Computed values

Formula  Case  Functional  Remark  Core-level Ti 2p3/2 binding energy (from the Fermi level, calibrated to one measured line) [eV]
clean (100) surface of TiN  surface Ti atom (bonded to 5 N, and to F of the adsorbate; 0.1 Å above the adsorbate-free surface's top heavy atom) beside reacted HF (split into F (on Ti) and H (on Ti)), at a coverage of 0.86/nm²  r2SCAN ΔSCF on r2SCAN+rVV10 geometries  its lab check passed, but had no case like this; its calibration, in a metal, may not carry over; other products may be lower  455.66
clean C54-TiSi2(001)  surface Ti atom (bonded to 8 Si, and to F of the adsorbate; 0.1 Å above the adsorbate-free surface's top heavy atom) beside intact adsorbed SiF4, at a coverage of 0.64/nm²  r2SCAN ΔSCF on r2SCAN+rVV10 geometries  its lab check passed, but had no case like this; the thin slab distorts; the surface is metastable, as it has a lower form; its calibration, in a metal, may not carry over; a bond of the surface opens  454.21